Simulation summary

Q: What does r2SCAN give for the (11-20) surface of rhombohedral LaAlO3 in R-3c (8.0 Å film)?
A: The mean nearest-neighbor separation is 1.961 Å, the geometric slab thickness excluding atomic radii is 7.364 Å and the minimum atomic pair distance r_min is 1.813 Å.

Q: What does PBE give for a 2D sheet of ZrSnS4?
A: The ionization potential is 6.59 eV.

Q: What does MACE-MPA-0 (machine-learned potential) give for an Ag atom occupying a Pb lattice site in lead fluoride in Fm-3m, No. 225 (substitution level 1/8)?
A: The substitution energy is 3.67 eV.

Q: What does PBEsol give for Mg2TiSnO6 in R3, No. 146?
A: The average electronic part of the relative permittivity is 4.393, the mean long-wavelength refractive index is 2.096 and the optical birefringence (extraordinary minus ordinary) is -0.214.